Calculated properties

| Formula | Symmetry | System | Method | Remark | Result |
|---|---|---|---|---|---|
| amorphous indium gallium zinc oxide with an atomic ratio of In:Ga:Zn = 2:3:1 | - | O atom (neighbours In at 2.07 Å (which has 5 O), In at 2.13 Å (6 O), In at 2.15 Å (6 O), In at 2.54 Å (4 O); 3.6 Å from the defect) at an O vacancy holding one H (charge -1; as H on metal; the missing O was bonded to 1 In and 2 Ga; nearest metals Ga at 1.7 Å, In at 1.8 Å, Ga at 2.1 Å, Ga at 3.0 Å and Ga at 3.5 Å) | LAK on r²SCAN geometries | such values missed their lab check; a learned potential made the glass; the structure isn't a minimum in HSE06; metals trap two of the electrons, and in HSE06 such forms are almost never as stable as charge +1; includes a lasting rearrangement of the glass | ¹⁷O quadrupole coupling constant (C_Q) 2.11 MHz; quadrupolar asymmetry 0.30 |
| CH3CH(CH3)OH adsorbed on Mo(110) precovered with 10.7 O per nm² | - | 1.12 nm² cell | optB88-vdW//rev-vdW-DF2 | the same calculation in rev-vdW-DF2 missed its lab check on clean surfaces; the layer has a lower arrangement that the search missed | adsorption energy E_ads (negative = bound) -1.45 eV |
| organosilicate glass (SiCOH) with one methyl group to each Si (modelled as Si22C22O33H66) | - | one Cl2 molecule, at one cell's bottleneck, centred 1.33 Å from the nearest atom of the undisturbed glass, closest contact Cl to H 2.53 Å | r²SCAN+rVV10 | the glass is a bond-switching model; for the intact gas, which may also react with the glass; a lower path may be missing | jump length across the barrier 3.8 Å; maximum net displacement of a glass atom in the jump over the barrier 3.6 Å; barrier height of that single hop above the higher of its two minima, at coarser numerical settings 0.18 eV; ETS − E(deeper site) for that single hop at coarser settings 0.81 eV |
| interstitial O near the amorphous-SiO2-on-amorphous-InGaZnO4 interface (model 2) | - | in InGaZnO4 (amorphous), d = 4.0 Å from interface 2, bonded neighbours 2 In + 1 Zn and 2 In + 1 Zn in charge states +2 and -2, respectively | HISS | one site in one model; the defect moves or rebonds away from this site; not converged with the cell's size; its depth differs with its charge; the same calculation in HSE06 missed its lab check | effective correlation energy U (negative for negative-U behavior), charge state 0 1.04 eV; effective correlation energy U (negative for negative-U behavior), charge state -1 -0.66 eV |
| amorphous Ga-Zn mixed oxide with a molar Ga-to-Zn ratio of 5:1 | - | O atom (neighbours Ga at 1.82 Å (which has 3 O), Zn at 1.93 Å (5 O), Ga at 2.00 Å (5 O); 3.63 Å from the defect) at an O vacancy holding one H (charge 0; as H on metal; the missing O was bonded to 3 Ga; nearest metals Ga at 1.8 Å, Ga at 1.9 Å, Ga at 2.5 Å, Ga at 3.0 Å and Zn at 3.0 Å) | HSE06 on r²SCAN geometries | a learned potential made the glass; this form is never the stable one in HSE06 | s-orbital spin population in the atom's PAW sphere 0.004 electrons; atomic p spin population (PAW sphere) 0.050 electrons |
| SiH2(NEt2)2 adsorbed on Si(100)-(2×1), with one NH2 and one H on each dimer, and every NH2 on the same side of the row | - | not dissociated, surface concentration 0.42E14 cm-2 | r²SCAN+rVV10 | not checked against measurements | adsorption energy (negative if bound) -0.65 eV |
| bare rutile GeO2(110) | - | ordered monolayer of the amine C8H19N (R-NH2 → RNH2*, R = octyl), Γ = 4.2 molecules nm⁻², 3/cell | rev-vdW-DF2 | not checked against measurements; sensitive to the slab's thickness; not every molecule is bonded to the surface | energy of reaction per attached molecule starting from the unfunctionalised substrate and the gas (negative if downhill) -1.96 eV; areal reaction energy ΔE/A (uncoated surface and gas as reference, ΔE < 0 favorable) -8.2 eV/nm² |
| (0001)-oriented α-quartz (SiO2) with 9.7 × 10¹⁴ geminal surface hydroxyls per cm² | - | etch step (*O)2SiF2 + HCl(g) + NH3(g) → (*O)SiClF2 + *OH + NH3(g) (HCl breaking the Si-O back bond, with NH3 as the proton's relay), A_cell = 1.44 nm² | r²SCAN+rVV10 | this method missed its lab check on barriers; a better way to the gas may need less; a higher saddle may lie on the way; a proton is already shared or passed in the adsorbed state; the saddle covers only a later part of the step | maximum energy increase from any state to any later state along the reaction path, counting desorption 2.24 eV |
| 2H-WS2 | P63/mmc | vacancy of W next to interstitial H, 2H polytype, at the measured lattice, charge 0, Cs symmetry, local vibrational mode: the 2nd highest of 3, a bend or wag of H across its bond to S | r2SCAN | - | kinetic energy distribution (KED) fraction for the H atom in the defect 0.96; fraction of the mode's kinetic energy on one S atom 1.35 Å from the defect H atom 0.03; vibration angle of the defect's H atom with respect to the c-axis 47 ° |
| amorphous In-Ga-Zn oxide (In:Ga:Zn = 3:2:1) | - | O atom (bonded to 2 Ga and 1 Zn; to 1 In, 2 Ga and 1 Zn without the defect; 3.15 Å from the defect) at an O vacancy holding one H (charge -1; as H on metal; the missing O was bonded to 2 In and 2 Ga; nearest metals Ga at 1.6 Å, In at 2.1 Å, Ga at 2.2 Å, In at 2.8 Å and Zn at 3.4 Å) | r2SCAN | not checked against measurements; a learned potential made the glass; it may ionize in a larger cell; metals trap two of the electrons, and in HSE06 such forms are almost never as stable as charge +1; without the cell's charged background, about 0.2 eV higher per unit of positive charge; with the core hole its sign may differ | initial-state contribution to the O 1s binding energy shift from the average over O atoms in the defect-free film 0.34 eV; O 1s BE shift (initial state only, same atom, defective minus pristine) -0.09 eV |
| bare m-HfO2(001) surface | - | surface O atom (bonded to 2 Hf, and to Ta of the adsorbate; 0.1 Å above the adsorbate-free surface's top heavy atom) beside reacted Ta(NMe2)5 (split into C8H24N4Ta (on Hf and O) and C2H6N (on Hf)), θ = 0.95 nm⁻² | r²SCAN on r²SCAN+rVV10 geometries | the surface is metastable, as it has a lower form; includes a rearrangement of the slab; other products may be lower | ground-state QTAIM charge of O -1.31 e; Bader charge of O with the core hole (hole charge included) -0.80 e |
| β-trisilicon tetranitride | - | complex formed by a silicon-on-nitrogen antisite and a magnesium dopant on a silicon site, N site with Si coordination number 3 and average bond distance 1.73 Å, supercell moment 1 μB for charge 0, 0 μB for charge -1, metastable atomic arrangement for charge -1 | HSE06 | - | ΔQ (0/-1) 1.80 amu^½ Å; largest atomic displacement between the 0 and -1 charge states 0.27 Å |
| TiSi (titanium monosilicide) | No. 62 | iron dopant on a titanium site, chemical-potential range limited by precipitation of the pure elements or by vacancies forming spontaneously, without other compounds as competing phases | PBEsol on r²SCAN geometries | not checked against measurements | heat of solution of bulk iron at the Ti-rich limit 2.21 eV; heat of solution of bulk iron at the Si-rich limit 0.50 eV |
| hydroxylated (0001) surface of wurtzite ZnO with 5.6 bridging OH groups per nm² | - | surface Zn atom (bonded to 4 O, and to O of the adsorbate; 1.1 Å below the adsorbate-free surface's top heavy atom; one of 2 alike) beside the adsorbed product of the step OH* + EtOH → OEt* + H2O, θ = 0.92 nm⁻² | PBEsol ΔSCF on r²SCAN+rVV10 geometries | the slab has an unscreened polarization field; the slab's own field lowers the top's lines by roughly 0.2 eV against the substrate's; its calibration, in a metal, may not carry over; the product may have lower forms | Zn 2p3/2 core ionization energy (relative to the vacuum level of the surface with no adsorbate, calibrated using one experimental peak) 1024.39 eV |
| reaction Ru(acac)2(CO)2* → Ru(acac)(CO)2* + acac* on Al-terminated RuAl(100) precovered with 11.2 H per nm² | - | 1.61 nm² cell, acac: acetylacetonate | harmonic transition-state theory on rev-vdW-DF2 | this method missed its lab check on clean surfaces' barriers; any barrier to entering the layer is left out; the saddle is mainly another motion than the bond's breaking; may be too fast, as any rise to the separated fragments isn't counted | log10 of the reactive sticking probability at 300 °C, assuming no blocking by the layer 0.0 |
| β-gallium sesquioxide | No. 12 | phosphorus dopant on an oxygen site, at the 4i position with 3 Ga nearest neighbours at 1.87 Å on average | DD-RSH-CAM | an unsure finite-size correction; the host's gap may be too wide; this method missed its lab check | (+7/+5) transition level above the valence band 1.63 eV; (+7/+5) transition level below the conduction band 4.09 eV |
| Y_i in amorphous ZrO2 | - | total charge +3, EF halfway between the band edges, sample mean over cells with the metal at each cell's lowest-energy site | HSE06 on r²SCAN geometries | not checked against measurements; a learned potential made the glass | dissolution energy with respect to a free Y atom -10.80 eV |
| gaseous PH2SiHI2 | - | - | ωB97X-D3(BJ) | - | magnitude of the dipole moment 1.47 D |
| Co(CO)3(NO)(ads) on CoSi2(110) with Co/Si termination | - | - | r²SCAN+rVV10//rev-vdW-DF2 | the same calculation in rev-vdW-DF2 missed its lab check; a bond is so stretched that an adsorbate may be little more than its pieces; a ligand is bound by another atom than usual | adsorption energy E_ads (negative = bound) -2.78 eV; formation energy relative to Co(s), CH4(g), H2O(g), NH3(g) and H2(g) 7.27 eV |
| alpha-Al2O3 | R-3c | Ga on Al's site next to Zn on Al's site, charge +1, spin 1, about C1 symmetry, nucleus: O with 3 Al at 1.89 to 1.96 Å and 1 Zn at 2.07 Å, 2.63 Å from the atom with the most spin | HSE06 | HSE06, which gave the structure, may spread the hole too far | smallest-magnitude principal value of the ¹⁷O hyperfine tensor 6.34 MHz; oxygen-17 hyperfine interaction tensor eigenvalue with the middle absolute value 9.02 MHz; principal component of A(¹⁷O) with the largest absolute value -63.5 MHz; A_iso^core(¹⁷O) 20.9 MHz |
| TaN (tantalum(III) nitride) | No. 187 | bismuth diffusion by exchange with a vacancy, Ta-site substitutional–vacancy pair, vacancy also on the Ta site | PBEsol on r²SCAN geometries | the same calculation in r2SCAN missed its lab check; a structure wasn't relaxed in its final electronic state | diffusion activation energy at constant vacancy concentration 3.10 eV |
| amorphous In-Ga oxide (In:Ga = 1:5) | - | O atom (neighbours Ga at 1.81 Å (which has 4 O), Ga at 1.84 Å (4 O), Ga at 2.06 Å (6 O)), defect-free, quenched sample 3, 1 eV broadening, energy scale calibrated to ZnO's measured peak | LAK with a full core hole on r²SCAN geometries | such values missed their lab check; a learned potential made the glass | O K-edge absorption onset at a cross section of 0.25 Mb 532.64 eV; E_centroid (O K-edge XAS, 528–548 eV) 538.87 eV; position of the 1st of 2 absorption peaks at the O K edge 535.7 eV; O K-edge absorption peak energy (2nd of 2 peaks) 539.2 eV |
| the aqueous cleavage of the Si-O bond of Si(OH)2F-OSi(OH)3 (a cluster model of SiO2) by H3PO4 with H3O⁺ | - | 3 further explicit waters, etchant at 1 mol/L, its parts already together, associative path | r²SCAN-D4/SMD//B3LYP-D4 | this method missed its lab check | lg(k/s⁻¹) per bond from Eyring theory at 25 °C and c(preassociated etchant) = 1 mol/L 3.1 |
| gas-phase formation of TiH(CH3)Cl2 and SiCl(CH3)3 from Ti(CH3)Cl3 and SiH(CH3)3 via ligand exchange | - | - | PW6B95-D3(BJ)//ωB97X-D3(BJ) | not checked against measurements | activation enthalpy at 298 K relative to the separated reactants on the singlet surface 91.8 kJ/mol |